Calculated properties

Calculations on Be2MgY2Si2O10 in P2_1/c, #14 with r²SCAN yield a formation energy of -3.35 eV per atom.

Calculations on Y2PtSe in Cmcm with HSE06 yield a calculated band gap of 0.00 eV.

Calculations on a (10-14)-oriented surface of DyKTe2 in R-3m, #166 with HSE06, as a correction to r²SCAN+rVV10 (remark: 4f levels left out) yield an ionisation energy by HSE06 of 4.90 eV and an electron affinity by HSE06 at the most stable face of 2.99 eV.

With r²SCAN, we obtain for Ti24CN15 in R3, #146 (no spin) a volume of 11.2 Å³ per atom.

Calculations on manganese tungsten oxide in P2/c, #13 with r²SCAN+U+rVV10 yield a density of 7.31 g/cm³ and an energy above competing phases of -106 meV/atom. In the lab, it shows a density of 7.1 g/cm³ (huebnerite).

Calculations on PdNbSi in Pnma, #62 with r²SCAN yield a magnetic moment of 0.00 μB per atom.

With r²SCAN+U, we obtain for Y8ZnNi3F32 in C2/m (remark: the magnetic order is undecided) a largest atomic moment of 1.74 μB, a magnetisation of 0.04 T and a lead of parallel spins over the best other order of 0.0 meV per magnetic atom.

Calculations on zinc-site boron in chalcopyrite ZnGeSb2 with a hydrogen-like model (on r²SCAN's band mass) (remark: a hydrogen-like estimate) yield a defect's donor level by HSE06, below the conduction-band bottom of 0.00 eV and a defect's deepest level by HSE06, from the nearer band edge of 0.00 eV.

Calculations on a (0 0 1)-oriented surface of AsS2 in C2/m, #12 with band alignment in G0W0 (on r²SCAN's bands) yield an ionisation energy by G0W0 of 5.77 eV and an electron affinity by G0W0 at the most stable face of 4.20 eV.

With r²SCAN+rVV10, we obtain for the neutral lead vacancy in Pb3As2 in R-3m, #166 (Pb-rich) a formation energy of 0.97 eV.

Calculations on the (10-13) surface of Hf2Ta2Al3 in P6/mmm with r²SCAN yield a surface energy of 2.40 J/m².

Calculations on the (110) surface of CaGeN2 in I-42d with r²SCAN+rVV10 yield a surface energy of 1.66 J/m².